DFT results

compound, symmetry, functional, result
olivine-type CaYGaO4, -, DFT-r2SCAN, O 2p PDOS per atom integrated over occupied states 5.1; occupied O 2p band centre relative to the VBM -1.31 eV
C14H15ClN2O2S, P-1, r²SCAN+rVV10, C 2p PDOS per atom integrated over occupied states 2.7; occupied C 2p band centre relative to the VBM -5.20 eV; H 1s PDOS per atom integrated over occupied states 0.7; occupied H 1s band centre relative to the VBM -5.76 eV; O 2p PDOS per atom integrated over occupied states 4.5; occupied O 2p band centre relative to the VBM -4.21 eV
Ca3Rh8In, R3m, DFT-r2SCAN, "Rh 4d PDOS per atom integrated over occupied states 8.4; rhodium 4d band centre (filled states only, Fermi level at zero) -2.28 eV; In 5s PDOS per atom integrated over occupied states 1.2; indium 5s band centre (filled states only, Fermi level at zero) -6.35 eV; In 5p PDOS per atom integrated over occupied states 2.1; indium 5p band centre (filled states only, Fermi level at zero) -3.18 eV"
Zr2Ti2SbAs, I4mm, DFT-r2SCAN, "Zr 4d PDOS per atom integrated over occupied states 3.2; zirconium 4d band centre (filled states only, Fermi level at zero) -2.18 eV; Ti 3d PDOS per atom integrated over occupied states 3.0; titanium 3d band centre (filled states only, Fermi level at zero) -1.34 eV; Sb 5s PDOS per atom integrated over occupied states 1.4; antimony 5s band centre (filled states only, Fermi level at zero) -10.57 eV"
MnCoAl5, P4/mmm, DFT-r2SCAN, "Mn 3d PDOS per atom integrated over occupied states 5.8; manganese 3d band centre (filled states only, Fermi level at zero) -3.06 eV; Co 3d PDOS per atom integrated over occupied states 8.2; cobalt 3d band centre (filled states only, Fermi level at zero) -1.99 eV; Al 3p PDOS per atom integrated over occupied states 2.3; aluminum 3p band centre (filled states only, Fermi level at zero) -4.14 eV"
Ba20Al5Ru7O44, Pm, DFT-r2SCAN, "O 2p PDOS per atom integrated over occupied states 5.1; oxygen 2p band centre (filled states only, Fermi level at zero) -3.43 eV"
TlAuUS3, Cmcm, r²SCAN+rVV10, U 5f PDOS per atom integrated over occupied states 2.9; occupied U 5f band centre relative to the VBM -0.70 eV; S 3p PDOS per atom integrated over occupied states 4.5; occupied S 3p band centre relative to the VBM -3.12 eV
La2Ir5Ga2, R-3m, DFT-r2SCAN, "La 5d PDOS per atom integrated over occupied states 2.2; lanthanum 5d band centre (filled states only, Fermi level at zero) -2.98 eV; La 4f PDOS per atom integrated over occupied states 0.2; lanthanum 4f band centre (filled states only, Fermi level at zero) -2.07 eV; Ir 5d PDOS per atom integrated over occupied states 8.0; iridium 5d band centre (filled states only, Fermi level at zero) -2.83 eV"
C12H8Cl2O9Pb2S2, P-1, r²SCAN+rVV10, C 2p PDOS per atom integrated over occupied states 2.7; occupied C 2p band centre relative to the VBM -5.12 eV; O 2p PDOS per atom integrated over occupied states 4.8; occupied O 2p band centre relative to the VBM -4.27 eV; S 3p PDOS per atom integrated over occupied states 1.4; occupied S 3p band centre relative to the VBM -7.55 eV
Mg2RhAl4Ge2, I4/mmm, DFT-r2SCAN, "Ge 4p PDOS per atom integrated over occupied states 3.7; germanium 4p band centre (filled states only, Fermi level at zero) -3.37 eV"
TaMnRu2, Fm-3m, DFT-r2SCAN, "Ta 5d PDOS per atom integrated over occupied states 3.8; tantalum 5d band centre (filled states only, Fermi level at zero) -3.12 eV; Mn 3d PDOS per atom integrated over occupied states 5.5; manganese 3d band centre (filled states only, Fermi level at zero) -2.84 eV; Ru 4d PDOS per atom integrated over occupied states 7.4; ruthenium 4d band centre (filled states only, Fermi level at zero) -2.70 eV"
Ba6Co6O16F, Cm, r²SCAN+U, F 2p PDOS per atom integrated over occupied states 5.8; occupied F 2p band centre relative to the VBM -3.32 eV